Computed values

## rhombohedral Zn16AgLa2 (R3m, rhombohedral)
DFT (r2SCAN) results
mean atoms-in-molecules (AIM) basin volume for La: 22.3 Å³
mean atoms-in-molecules (AIM) basin volume for Ag: 18.6 Å³
mean atoms-in-molecules (AIM) basin volume for Zn: 15.6 Å³

## tetragonal Au3ZrMg2 (P4/mmm, tetragonal)
DFT (r2SCAN) results
DOS(EF): 0.42 per eV per atom

## monoclinic C10H11CoNO8 (P21, monoclinic)
r²SCAN+rVV10 shifted to the HSE06 gap results
n∞: 1.73
optical dielectric constant: 3.00
n(589 nm): 1.77
zero-frequency electronic birefringence Δn(0): 0.150
birefringence Δn at 589 nm: 0.170
reciprocal dispersive power: 28

## trigonal Ca2H3Cl (P-3m1, trigonal)
DFT (r2SCAN) results
me* in the ab plane: 0.70 m_e
effective mass of electrons along the crystallographic c axis: 0.54 m_e

## cubic Fe2Y2O7 (Fd-3m, cubic)
r²SCAN+U results
yttrium 4d density of states at the Fermi energy per eV per yttrium atom: 0.015
iron 3d density of states at the Fermi energy per eV per iron atom: 0.18
oxygen 2p density of states at the Fermi energy per eV per oxygen atom: 0.20

## orthorhombic Al5ZnFe4 (Pmmm, orthorhombic)
DFT (r2SCAN) results
number of electrons in occupied 3d states per Fe atom: 6.9
occupied Fe 3d band centre relative to EF: -2.38 eV
number of electrons in occupied 3d states per Zn atom: 9.9
occupied Zn 3d band centre relative to EF: -8.28 eV
number of electrons in occupied 3p states per Al atom: 2.5
occupied Al 3p band centre relative to EF: -4.27 eV

## monoclinic RbAuN12 (C2/c, monoclinic)
r²SCAN shifted to the HSE06 gap results
n∞: 2.04
optical dielectric constant: 4.18
n(589 nm): 2.21
zero-frequency electronic birefringence Δn(0): 0.758
birefringence Δn at 589 nm: 0.980
photon energy hν at the 1 per micron onset of direct absorption: 2.74 eV

## C2H6BiN9OS (P-1)
r²SCAN+rVV10 results
pressure derivative of the band gap: -16.9 meV/GPa
calculated bandgap volume deformation potential αV: 0.40 eV
calculated aV (lowest direct gap): -0.36 eV
modulus of hydrostatic compression: 23.6 GPa